crystal & space group & system & functional & remark & isotropic ⁹¹Zr hyperfine coupling a [MHz] \\
\hline
monoclinic ZrO2 & P21/c & vacancy–Nb complex (V_O–Nb_Zr), charge 0, spin 1/2, on the O site with 4 Zr at a mean 2.21 Å, about C1 symmetry, nucleus: Zr with 6 O at 2.04 to 2.25 Å, 3.46 Å from the atom with the most spin & HSE06 hybrid DFT & hardly checked against measurements for such a metal; the isotropic part is numerically unsure by about 3 MHz; the isotropic part lacks core polarization & 7.45 \\